Computed values

the gas-phase ion-pair formation e⁻ + MoCl5(py) → MoCl4(py)⁺ + Cl⁻ + e⁻, py: pyridine by B2GP-PLYP-D3(BJ)//ωB97X-D3(BJ) (remark: not checked against measurements) -> thermochemical threshold at 0 K 6.31 eV
an extra Al atom in amorphous TiB2, relaxed from the largest voids, mean over sites by RPBE on r²SCAN geometries (remark: the same calculation in r2SCAN missed its lab check; a learned potential made the glass; the glass settled further at some sites; an estimate, as the glass settled further at some sites; other atoms move most in some hops; single hops understate the barrier to diffusion) -> transition-state solution energy for the easiest hop, relative to bulk aluminum 2.21 eV
orthorhombic titanium monosilicide [No. 62], Os dopant on a Si site (OsSi), Δμi ≤ 0 and vacancy E_f ≥ 0 as the only bounds on the rich limits, no limits from other compounds by DFT (r2SCAN) (remark: not checked against measurements) -> dissolution energy of Os from bulk Os (Ti-rich) 0.10 eV, dissolution energy of Os from bulk Os (Si-rich) 1.71 eV
gas-phase dissociative electron attachment e⁻ + SiEt3Cl → SiEt2Cl⁻ + C2H5 by CCSD(T)//ωB97X-D3(BJ) (remark: not checked against measurements) -> thermochemical threshold at 0 K 2.17 eV
α-cristobalite SiO2(101) with 4.9 single silanols per nm², band of the O-C stretch of CH3 bonded to O (the higher in wavenumber of 2 such; one mode per cell) at the reacting site after the step O-Hf(OMe)3* → O-HfH(OMe)2* + H2C=O (earlier: Hf(OMe)4 monomer binds at O-H and loses OMe as MeOH), 1.6 nm² cell by DFT-PBEsol (remark: not checked against measurements; another conformer than in r2SCAN+rVV10; the product may have lower forms; rough, from few k-points) -> infrared intensity per cell, sum of the two in-plane polarizations 110 km/mol
amorphous In-Ga mixed oxide with a molar In-to-Ga ratio of 1:2, O atom (bonded to 2 In and 1 Ga; to 2 In and 2 Ga without the defect; 2.24 Å from the defect) at an O vacancy (charge +2; the missing O was bonded to 2 In and 2 Ga; nearest metals Ga at 2.3 Å, In at 2.4 Å, Ga at 2.4 Å, In at 2.4 Å and Ga at 3.3 Å) by DFT (r2SCAN) (remark: such values missed their lab check; a learned potential made the glass) -> nuclear quadrupole coupling constant C_Q of ¹⁷O 4.54 MHz, EFG asymmetry parameter η 0.47
Ir [Fm-3m], cleavage through a sheet of Li on Ir sites in the (111) plane, 3.91 Li per nm² or 1 per 4 primitive cells of the plane, neutral cell, cut between atomic planes 2.22 Å apart by PBEsol on rescaled r²SCAN geometries (remark: not checked against measurements) -> change in unrelaxed cleavage energy per Li atom with respect to the pristine crystal 0.07 eV, maximum traction under rigid separation (estimated at the r2SCAN peak-traction opening) 42.3 GPa, estimated change in peak cohesive stress (σ_max − σ_max,pure)/σ_max,pure at the r2SCAN peak-traction opening -5.4 %
amorphous Al3O3N network, one N2 molecule, at one cell's bottleneck, in a ring of 6 Al, 1 N and 5 O atoms, centred 0.91 Å from the nearest atom of the undisturbed glass, closest contact N to Al 2.17 Å, at the transition state by r²SCAN+rVV10 (remark: a learned potential made the glass; bonds of the glass change; for the intact gas, which may also react with the glass) -> net AIM charge on the molecule -0.20 e, molecular bond length d 1.119 Å, largest shift in position of a host atom 1.91 Å, strain energy of the glass network 3.21 eV, host distortion energy retained after the gas is removed 0.84 eV
Al/Zr(0001) (single adatom) by transition-state theory on RPBE with PBEsol's prefactor (remark: the same calculation in r2SCAN+rVV10 missed its lab check on barriers; the program warned about an electronic state; the slab's magnetism may be an artefact; only a scale, as the barrier is under 3 kT) -> hopping rate per path in the easiest direction at 250 °C 2e+11 s⁻¹, hopping rate per path in the easiest direction at 400 °C 3.9e+11 s⁻¹
amorphous Ga-Zn mixed oxide with a molar Ga-to-Zn ratio of 1:2, O atom (bonded to 2 Ga and 1 Zn; 2.97 Å from the defect) at interstitial H (charge -1; as a hydroxyl; nearest metals Zn at 2.5 Å, Ga at 2.5 Å, Zn at 2.6 Å, Ga at 2.7 Å and Zn at 2.8 Å) by DFT (r2SCAN) (remark: such values missed their lab check; a learned potential made the glass; it may ionize in a larger cell; metals trap two of the electrons, and in HSE06 such forms are almost never as stable as charge +1) -> nuclear quadrupole coupling constant C_Q of ¹⁷O 5.80 MHz, EFG asymmetry parameter η 0.48
alpha-aluminum oxide, Na dopant on an Al site (NaAl), M_tot = 2 μ_B at q = 0, M_tot = 1 μ_B at q = -1 by HISS (remark: the carrier changes its orbital on the way; from an extrapolated curve; such barriers missed their lab check, and real ones can be far lower) -> hole capture barrier Eb (classical, CCD, initial charge state q = -1) 0.00 eV
a-HfO2-coated a-Al2O3, O atom (bonded to 3 Al at 1.77 to 1.84 Å; 3.4 Å from the defect's centre; 4.7 Å into the amorphous Al2O3 from the other interface) at an O vacancy (charge +2; 5.1 Å into the amorphous Al2O3 from the interface) in a stack by HSE06 ΔSCF (remark: atoms' shifts narrowly missed their lab check; one small model of the interface; includes a wider rearrangement of the stack) -> O 1s binding energy shift with respect to the same atom without the defect 1.76 eV